Within the Boltzmann equation for a metal (on r²SCAN's electron-phonon coupling, with PBEsol's spin-orbit correction), rock-salt SnAs in Fm-3m is found to have a mean free path of electrons at 300 K in r2SCAN, with any correction for spin-orbit coupling of 10.1 nm, a phonon-limited resistivity at 300 K in r2SCAN, with any correction for spin-orbit coupling of 9.64 μΩ cm, a resistivity at 300 K of a square wire 8 nm wide in r2SCAN, with any correction for spin-orbit coupling of 16.1 μΩ cm, a Drude lifetime of the electrons at 300 K in r2SCAN, with any correction for spin-orbit coupling of 6.6 fs, a ratio of the highest to the lowest resistivity by direction in r2SCAN, with any correction for spin-orbit coupling of 1.00 and a phonon-limited resistivity at 300 K along the best direction in r2SCAN, with any correction for spin-orbit coupling of 9.64 μΩ cm.
NbNiSi in Pnma was studied in phonons alone in r²SCAN, at 300 K, where its mean free path of electrons at 300 K in r2SCAN, with any correction for spin-orbit coupling equals 3.1 nm and its phonon-limited resistivity at 300 K in r2SCAN, with any correction for spin-orbit coupling equals 70.18 μΩ cm.